At the HSE06 ΔSCF on r²SCAN geometries level, an In atom (with a share of the trapped electrons; neighbours O at 2.06, 2.14 and 2.17 Å; nearest metal In at 2.84 Å; 1.57 Å from the defect) at an O vacancy holding one H (charge -1; as H on metal; the missing O was bonded to 2 In and 1 Zn; nearest metals In at 1.6 Å, In at 1.8 Å, Zn at 2.2 Å, Zn at 2.6 Å and In at 3.4 Å) in low-density amorphous structure of InGaZnO₄ at 5.24 grams per cubic centimetre (remark: not checked against measurements; a learned potential made the glass; metals trap two of the electrons, and in HSE06 such forms are almost never as stable as charge +1; without the cell's charged background, about 0.2 eV higher per unit of positive charge) shows an In 3d BE shift vs. mean In BE of the defect-free film of -0.50 eV.